Calculated properties

The reaction O-H* + SiH3Me → O-SiH2Me* + H2 (first ligand exchange) on OH-terminated α-cristobalite SiO2(101) with 4.9 OH nm⁻² as single silanols (simulation cell of area 1.63 nm²) was studied in HSE06-D3(BJ)//r2SCAN+rVV10 with a ωB97M-V cluster correction (remark: r2SCAN+rVV10 missed its lab check on barriers), where its transition-state energy above the adsorbed reactants equals 1.75 eV, its ΔE‡ relative to separated reactants equals 1.39 eV, its ΔE‡_rev (adsorbed products → TS) equals 2.44 eV and its overall energy barrier including desorption (largest rise from any state to a subsequent one) equals 1.75 eV.